Calculated properties

With a mean-field microkinetic model on r2SCAN+rVV10//rev-vdW-DF2 (worse than guessing on published processes), we obtain for Ru thermal ALD process RuCp2/O3 on Ru(10-11) (doses: 10 Pa for 2 s then 100 Pa for 10 s, with 5 s purges) (remark: this model missed its lab check; the model has no sink for the precursor's carbon, so any that stays limits growth; saturation is unsure, as dense layers rebuild the surface; self-limited growth) a net growth per cycle of ruthenium at a deposition temperature of 400 °C of 2.3 atoms/nm².